compound; space group; functional; result
TaNb3Ga2C2; No. 156; r2SCAN meta-GGA; "σ_abs/V for a small spherical nanoparticle in water at λ = 400–700 nm 11 μm²/μm³; σ_abs/V for a small spherical nanoparticle in water at λ = 700–1350 nm 5.9 μm²/μm³"
strontium gallium tantalate; No. 12; r2SCAN meta-GGA; "b-axis hole mass m_h,b 1.4 m_e; m*_h,∥c 1.5 m_e; m_h* normal to the bc plane 4.9 m_e"
Sc2RhPt3Si4; No. 115; r2SCAN meta-GGA; calculated band-gap energy 0.00 eV
K2CeCuCl8; No. 2; r2SCAN+rVV10; volume 28.1 Å3/atom